## distorted, bare (100) slab of cubic TaN, surface Ta atom (bonded to 5 N, and to Cl and Mo of the adsorbate; 0.5 Å below the adsorbate-free surface's top heavy atom; one of 2 alike) beside reacted MoOCl4 (split into Cl4Mo (on N and Ta) and O (on Ta)), coverage 0.65 per nm²
r²SCAN on r²SCAN+rVV10 geometries results
remark: the thin slab distorts; the surface is metastable, as it has a lower form; other products may be lower
Bader charge of Ta (ground state): 1.92 e
Bader charge of Ta (with the core hole, counting its charge): 1.43 e
range of the initial-state Ta 4f7/2 shifts over the like atoms (highest less lowest): 0.07 eV